At the rev-vdW-DF2 level, AuZr8 in I4/mmm, no. 139 shows an electronic density of states near the Fermi level (within about 0.2 eV) of 1.358 states/eV per atom.
According to r²SCAN, the (10-10) facet of BiAgYb in P63mc, no. 186 (slab thickness = 8.3 Å) (remark: doubtful: the average over energy may be far from the value at the Fermi level itself, and can even change the other way) has an electronic density of states near the Fermi level (within about 0.2 eV) of 3.849 states/eV per atom.
At the HSE level, the (101) surface of FePt4Zn in P4/mmm (10.6 Å film) shows an electronic density of states near the Fermi level (within about 0.2 eV) of 0.357 states/eV per atom and a spin polarisation in the vicinity of the Fermi level of -10.31 %.
At the DFT-LDA level, the (010) facet of Sn3CuNi3 in Cm, no. 8 (slab thickness = 4.0 Å) shows an electronic density of states near the Fermi level (within about 0.2 eV) of 0.945 states/eV per atom.
According to HISS, the (101) facet of Al5RhRu4 in P4/m, no. 83 (slab thickness = 10.8 Å) has an electronic density of states near the Fermi level (within about 0.2 eV) of 0.298 states/eV per atom.
According to r²SCAN, a (100) film of Ni5Fe4 (roughly 11 Å in thickness, a {110} face of the cubic parent, outermost iron substituted with cobalt) has an electronic density of states near the Fermi level (within about 0.2 eV) of 0.742 states/eV per atom, a spin polarisation in the vicinity of the Fermi level of -65.77 % and a largest atomic spin magnetic moment of 2.992 μB.
According to r²SCAN, MoZr3C2N2 in Cm, no. 8 has an electronic density of states near the Fermi level (within about 0.2 eV) of 0.391 states/eV per atom.
At the MS1 level, the (100) facet of BiPd2Sr in Pna21, no. 33 (slab thickness = 11.6 Å) shows an electronic density of states near the Fermi level (within about 0.2 eV) of 0.302 states/eV per atom.
According to HSE, the (11-20) surface of YCuSi in P-6m2 (4.1 Å film) has an electronic density of states near the Fermi level (within about 0.2 eV) of 0.246 states/eV per atom.
At the GGA-PBEsol level, Ir3Nb2Mg in P4/mmm, no. 123 shows an electronic density of states near the Fermi level (within about 0.2 eV) of 0.785 states/eV per atom, an isotropic shear modulus μ (Hill approximation) of 91.97 GPa, a Hill-averaged Young's modulus of 240.5 GPa, an elastic constant C11 of 325.2 GPa, an elastic constant C12 of 151.3 GPa and an elastic constant C13 of 162.0 GPa.
At the WC level, Al8Rh in I4/mmm, no. 139 shows an electronic density of states near the Fermi level (within about 0.2 eV) of 0.476 states/eV per atom.
At the r2SCAN+SOC level, In4CuPd2 in R-3m, no. 166 shows an electronic density of states near the Fermi level (within about 0.2 eV) of 0.404 states/eV per atom.